Computed values

| formula | symmetry | case | method | result |
|---|---|---|---|---|
| vulcanite CuTe | Pmmn | +1.5% biaxial strain in the (001) plane | r2SCAN+rVV10 | energy difference ΔE with respect to the unstrained lattice 2.648 meV per atom; average in-plane stress (σxx + σyy)/2 (tensile > 0) 1.186 GPa |
| Ga3AlAs2Sb2 | R3m | -2% uniaxial strain along [1-100] | MACE-MPA-0 (machine-learned potential) | energy difference ΔE with respect to the unstrained lattice 2.291 meV per atom; uniaxial stress (tension positive) -1.369 GPa |
| HgGeS | P3m1 | +2.4% biaxial strain in the (0001) plane | BEEF-vdW | energy difference ΔE with respect to the unstrained lattice 4.555 meV per atom; average in-plane stress (σxx + σyy)/2 (tensile > 0) 1.010 GPa |
| GaAl4N2P3 | I-4m2 | -2.4% biaxial strain in the (001) plane | r2SCAN | energy difference ΔE with respect to the unstrained lattice 10.55 meV per atom; average in-plane stress (σxx + σyy)/2 (tensile > 0) -4.537 GPa |
| ordered In2.5Ga0.5S4 | I-4 | +1% uniaxial strain along [110] | PET-OMAD-S (machine-learned potential) | energy difference ΔE with respect to the unstrained lattice 0.433 meV per atom; uniaxial stress (tension positive) 0.607 GPa |
| NbRhGe | F-43m | +1% uniaxial strain along [110] | LDA | energy difference ΔE with respect to the unstrained lattice 1.106 meV per atom; uniaxial stress (tension positive) 2.174 GPa |
| zinc-blende MgSe | F-43m | +1.2% shear strain between [001] and [110] | WC | energy difference ΔE with respect to the unstrained lattice 0.258 meV per atom; shear stress 0.264 GPa |
| MgLa2SnO6 | R-3 | +2.4% uniaxial strain along [0001], other dimensions held | r2SCAN | energy difference ΔE with respect to the unstrained lattice 5.487 meV per atom; uniaxial stress (tension positive) 5.528 GPa |
| SiC | I212121 | -0.5% biaxial strain in the (001) plane | r2SCAN | energy difference ΔE with respect to the unstrained lattice 0.574 meV per atom; average in-plane stress (σxx + σyy)/2 (tensile > 0) -1.642 GPa |
| ordered Ge0.5Si2.5N4 | F-43m | +1.6% uniaxial strain along [111], other dimensions held | GAM | energy difference ΔE with respect to the unstrained lattice 4.157 meV per atom; uniaxial stress (tension positive) 10.37 GPa |
| Ti4Cr | I4/m | +1.5% biaxial strain in the (001) plane | CHGNet 0.3.0 (machine-learned potential) | energy difference ΔE with respect to the unstrained lattice 1.815 meV per atom; average in-plane stress (σxx + σyy)/2 (tensile > 0) 1.250 GPa |
| HfSn2PtS8 | C2/m | +1.5% biaxial strain in the (100) plane | PBEsol | energy difference ΔE with respect to the unstrained lattice 1.962 meV per atom; average in-plane stress (σxx + σyy)/2 (tensile > 0) 0.917 GPa |
| RbCdCl3 | P63/mmc | +1.5% biaxial strain in the (10-10) plane | PBEsol | energy difference ΔE with respect to the unstrained lattice 1.264 meV per atom; average in-plane stress (σxx + σyy)/2 (tensile > 0) 0.461 GPa |
| Al2NP | R3m | -3.6% biaxial strain in the (0001) plane, other dimensions held | vdW-DF-C09 | energy difference ΔE with respect to the unstrained lattice 29.82 meV per atom; average in-plane stress (σxx + σyy)/2 (tensile > 0) -9.553 GPa |
| Pb4SnSe2Te3 | R3m | -3% biaxial strain in the (0001) plane | HSEsol+SOC | energy difference ΔE with respect to the unstrained lattice 11.64 meV per atom; average in-plane stress (σxx + σyy)/2 (tensile > 0) -2.462 GPa |
| molybdenum dinitride | P6_3/mmc | +2.4% uniaxial strain along [1-100], other dimensions held | r2SCAN | energy difference ΔE with respect to the unstrained lattice 8.835 meV per atom; uniaxial stress (tension positive) 12.20 GPa |